{"compound": "amorphous InGaZnO4 with a low mass density of 5.24 g cm⁻³", "system": "O atom (bonded to 1 In and 2 Ga; 3.45 Å from the defect) at an O vacancy holding one H (charge +1; as H on metal; the missing O was bonded to 2 Ga and 1 Zn; nearest metals Ga at 1.8 Å, Zn at 2.0 Å, Ga at 2.7 Å, Zn at 3.1 Å and Zn at 3.6 Å)", "method": "LAK on r²SCAN geometries", "remark": "such values missed their lab check; a learned potential made the glass", "C_Q(¹⁷O) [MHz]": 5.33}